We ran optB88-vdW//r2SCAN+rVV10 on the reaction Mo(MeCp)(CO)2(NO) → O* + C8H7MoNO2* (Mo(MeCp)(CO)2(NO) = dicarbonyl(methylcyclopentadienyl)(nitrosyl)molybdenum) on clean Cu(111) (supercell area of 0.88 nm²) (remark: r2SCAN+rVV10 missed its lab check on barriers) and found that its activation barrier (from the adsorbed state) is 0.79 eV and its transition-state energy (relative to the separated reactants) is -0.01 eV. When the reaction Si-O + H2O → Si-OH + H-O of one molecule with one Si-O bond in amorphous silicon oxycarbide with 9% C and no H (modelled as Si42C10O64) (at one 1.68 Å bond picked for a low transition state and for a low product, with the attacked Si bonded to 3 O and 1 C, and the leaving O to 2 Si at an angle of 125° to the bond) is calculated with PBE0-D3(BJ) on r2SCAN+rVV10 geometries (remark: not checked against measurements; the glass is a bond-switching model), the energy of the molecule beside the bond before it reacts (relative to the free gas and the empty glass) is -0.48 eV. When an O atom (bonded to 1 In and 3 Zn at 1.95 to 2.06 Å) in low-density amorphous structure of InGaZnO₄ at 4.75 grams per cubic centimetre (sample 3, generated by quenching, no defect introduced) is calculated with r2SCAN with semicore states (remark: such values missed their lab check; a learned potential made the glass), the quadrupole coupling C_Q of ¹⁷O is -2.59 MHz. When CCHCHCCHC* → CHCCHCHC* + C* on O-precovered Rh(111) (6.0 O/nm²) (A = 1.01 nm²) is calculated with rev-vdW-DF2 (remark: the layer rearranges into a higher form than its reference, and a lower one may exist), the C-C distance in the transition state (breaking bond) is 2.27 Å, the magnitude of the transition state's imaginary frequency (rigid slab) is 162 cm-1, the net Bader charge on the adsorbate in the transition state is -0.56 e and the zero-point correction to the forward barrier is -0.07 eV.